Calculated properties

compound & case & functional & remark & result \\
\hline
silanol-terminated SiO$_{2}$ (α-cristobalite, (101) face) with 4.9 single ≡Si–OH sites per nm² & C atom (in C8H12Ir; bonded to H, 2 C and Ir; one of 4 alike) of the adsorbed product of the step O-H* + Ir(EtCp)(cod) → O-Ir(cod)* + EtCpH (cod = 1,5-cyclooctadiene), areal coverage of 0.61 per square nanometer & r2SCAN ΔSCF on r2SCAN+rVV10 geometries & its lab check passed, but had no case like this; the product may have lower forms & core-level C 1s binding energy (from the vacuum level of the adsorbate-free surface, calibrated to one measured line) 289.95 eV \\
pristine RuAl (110) facet & C atom (in C4O4W; bonded to O and W; one of 3 alike) of reacted W(CO)6 (split into C4O4W (on Al and Ru) and 2 × CO (on Ru)), areal coverage of 1.00 per square nanometer & PBEsol ΔSCF on r2SCAN+rVV10 geometries & its lab check passed, but had no case like this; other products may be lower & core-level C 1s binding energy (from the Fermi level, calibrated to one measured line) 285.25 eV \\
pristine TiN (100) facet & C atom (bonded to 2 H and 2 C; one of 2 alike) of intact adsorbed trimethyl(pyrrolidino)silane, areal coverage of 0.86 per square nanometer & RPBE ΔSCF on r2SCAN+rVV10 geometries & its lab check passed, but had no case like this; the hole is probably overscreened in this small cell & core-level C 1s binding energy (from the Fermi level, calibrated to one measured line) 286.41 eV \\
O(2×2)/Ru(0001) surface with hcp-site O at 1/4 ML coverage & C atom (bonded to O and 2 C, and to Ru of the surface) of intact adsorbed hexafluoroacetylacetone (enol), areal coverage of 0.99 per square nanometer & PBEsol ΔSCF on r2SCAN+rVV10 geometries & its lab check passed, but had no case like this & core-level C 1s binding energy (from the Fermi level, calibrated to one measured line) 285.58 eV \\
CoSi$_{2}$(111) (bare, Si-Co-Si termination) & C atom (bonded to O, and to Co of the surface) of intact adsorbed CO, areal coverage of 0.91 per square nanometer & PBEsol ΔSCF on r2SCAN+rVV10 geometries & its lab check passed, but had no case like this & core-level C 1s binding energy (from the Fermi level, calibrated to one measured line) 286.05 eV \\
am-InGaZnO$_{4}$ with a surface OH concentration of 6.9 per nm² & C atom (in C2H5Zn; bonded to 2 H, C and Zn) of the adsorbed product of the step O-H* + ZnEt2 → O-ZnEt* + C2H6, areal coverage of 0.86 per square nanometer & PBEsol ΔSCF on r2SCAN+rVV10 geometries & its lab check passed, but had no case like this; one small patch, and a learned potential made the glass; the surface is metastable, as it has a lower form; the product may have lower forms & core-level C 1s binding energy (from the vacuum level of the adsorbate-free surface, calibrated to one measured line) 288.77 eV \\
clean (110) surface of molybdenum & C atom (in C6H5CoO; bonded to H, 2 C and Co; one of 5 alike) of the adsorbed product of the step CoCp(CO)2 → Co(C5H5)(CO)* + CO*, areal coverage of 0.89 per square nanometer & r2SCAN ΔSCF on r2SCAN+rVV10 geometries & its lab check passed, but had no case like this; the product may have lower forms & core-level C 1s binding energy (from the Fermi level, calibrated to one measured line) 284.67 eV \\
AlN(10-10) with one NH$_{2}$ on each surface Al atom and one H on each surface N atom & C atom (in C4H10Al; bonded to 2 H, C and Al; one of 2 alike) of the adsorbed product of the step N-H* + AlEt3 → N-AlEt2* + C2H6, areal coverage of 1.08 per square nanometer & PBEsol ΔSCF on r2SCAN+rVV10 geometries & its lab check passed, but had no case like this; the product may have lower forms & core-level C 1s binding energy (from the vacuum level of the adsorbate-free surface, calibrated to one measured line) 287.82 eV \\
gaseous bis(1-dimethylamino-2-propoxo)nickel (Ni(dmap)2) & C atom (bonded to 2 H, N and C; one of 2 alike), molecule in vacuo & RPBE ΔSCF on r2SCAN+rVV10 geometries & its lab check passed, but lacked some of these elements & core-level C 1s binding energy (from the vacuum level, calibrated to one measured line) 290.74 eV; core-level C 1s binding-energy shift (relative to C bonded to 4 H in gaseous CH4) -0.10 eV \\
hydroxylated monoclinic HfO2(-111), with 2.3 terminal OH and 2.3 bridging OH per nm² & C atom (bonded to H and 2 C) of intact adsorbed acetylacetone (enol), coverage 0.76 per nm² & HSE06 ΔSCF on r2SCAN+rVV10 geometries & its lab check passed, but had no case like this; at best metastable, as a reacted form is lower; a bond of the surface opens & core-level C 1s binding energy (from the vacuum level of the adsorbate-free surface, calibrated to one measured line) 288.86 eV \\
bare W(110) & C atom (in C5O5W; bonded to O and W, and to 3 W of the surface; C-O 1.29 Å, C-W 2.12 Å, C-surface W 2.22 to 2.43 Å) of reacted W(CO)6 (split into C5O5W (on W) and CO (on W)), coverage 0.88 per nm² & PBEsol ΔSCF on r2SCAN+rVV10 geometries & its lab check passed, but had no case like this; other products may be lower & core-level C 1s binding energy (from the Fermi level, calibrated to one measured line) 285.02 eV \\
NH$_{2}$/NH-terminated β-Si$_{3}$N$_{4}$(0001) with 6.0 NH$_{2}$ nm⁻² and 6.0 NH nm⁻² & C atom (in C4H12NSi; bonded to 3 H and N; one of 2 alike) of the adsorbed product of the step N-H* + SiMe2(NMe2)2 → N-SiMe2(NMe2)* + HNMe2, areal coverage of 0.67 per square nanometer & HSE06 ΔSCF on r2SCAN+rVV10 geometries & its lab check passed, but had no case like this; the product may have lower forms & core-level C 1s binding energy (from the vacuum level of the adsorbate-free surface, calibrated to one measured line) 290.01 eV \\
Ir(111), with a quarter layer of O in fcc hollows (2×2) & C atom (in C9H15Pt; bonded to 3 C and Pt) of the adsorbed product of the step Pt(MeCp)Me3 → C9H15Pt* + H* (Pt(MeCp)Me3 dissociates at a C-H bond of the ring's methyl), coverage 0.98 per nm² & PBEsol ΔSCF on r2SCAN+rVV10 geometries & its lab check passed, but had no case like this; the product may have lower forms & core-level C 1s binding energy (from the Fermi level, calibrated to one measured line) 284.67 eV \\
bare monoclinic ZrO2(-111) & C atom (bonded to 3 H and C; one of 2 alike) of intact adsorbed iPrOH, coverage 0.75 per nm² & r2SCAN ΔSCF on r2SCAN+rVV10 geometries & its lab check passed, but had no case like this & core-level C 1s binding energy (from the vacuum level of the adsorbate-free surface, calibrated to one measured line) 290.27 eV \\
gaseous tris(methylcyclopentadienyl)yttrium (Y(MeCp)3) & C atom (bonded to 3 C and Y; one of 3 alike), isolated molecule & HSE06 ΔSCF on r2SCAN+rVV10 geometries & its lab check passed, but lacked some of these elements & core-level C 1s binding energy (from the vacuum level, calibrated to one measured line) 289.79 eV; core-level C 1s binding-energy shift (relative to C bonded to 4 H in gaseous CH4) -1.05 eV \\
am-Al$_{2}$O$_{3}$ with a surface OH concentration of 7.2 per nm² & C atom (in C2H5; bonded to 3 H and C) of reacted ZnEt2 (split into C2H5Zn (on O) and C2H5 (on Al)), areal coverage of 0.45 per square nanometer & r2SCAN ΔSCF on r2SCAN+rVV10 geometries & its lab check passed, but had no case like this; one small patch, and a learned potential made the glass; the surface is metastable, as it has a lower form; other products may be lower & core-level C 1s binding energy (from the vacuum level of the adsorbate-free surface, calibrated to one measured line) 289.45 eV \\
bare, unpassivated (001) surface of the C54 polymorph of TiSi$_{2}$ & C atom (bonded to 3 H and C) of intact adsorbed BuSH, areal coverage of 0.64 per square nanometer & RPBE ΔSCF on r2SCAN+rVV10 geometries & its lab check passed, but had no case like this; the thin slab distorts; the surface is metastable, as it has a lower form & core-level C 1s binding energy (from the Fermi level, calibrated to one measured line) 285.41 eV \\
clean (111) surface of copper & C atom (bonded to 3 H and C; 3.4 Å above the adsorbate-free surface's top heavy atom; one of 2 alike) of intact adsorbed AlEt3, areal coverage of 1.14 per square nanometer & RPBE ΔSCF on r2SCAN+rVV10 geometries & its lab check passed, but had no case like this & core-level C 1s binding energy (from the Fermi level, calibrated to one measured line) 284.19 eV \\
clean (0001) surface of cobalt & C atom (in C2H5; bonded to 2 H and C, and to 3 Co of the surface) of reacted AlEt3 (split into C4H10Al (on Co) and C2H5 (on Co)), areal coverage of 1.19 per square nanometer & PBEsol ΔSCF on r2SCAN+rVV10 geometries & its lab check passed, but had no case like this; other products may be lower & core-level C 1s binding energy (from the Fermi level, calibrated to one measured line) 284.30 eV \\
gaseous vinyltrimethylsilane (SiMe3(vinyl)) & C atom (bonded to 3 H and Si; one of 3 alike), molecule in vacuo & RPBE ΔSCF on r2SCAN+rVV10 geometries & - & core-level C 1s binding energy (from the vacuum level, calibrated to one measured line) 289.71 eV; core-level C 1s binding-energy shift (relative to C bonded to 4 H in gaseous CH4) -1.13 eV \\